DFT results

orthorhombic BaHo₂NiO₅ [Immm] by DFT (PBE) => E_form -2.71 eV per atom
tetragonal Gd₃N₃Pd₂ [I4/mmm] by DFT (PBE) => E_form -1.15 eV per atom
monoclinic CoFr₂O₃ [Cm] by r2SCAN+U => E_form -1.31 eV per atom
orthorhombic AgGaSe₂ by DFT (PBE) => E_form -0.45 eV per atom; vs measured: AgGaSe2 (I-42d): formation enthalpy -0.6203 eV/atom (298 K, EMF)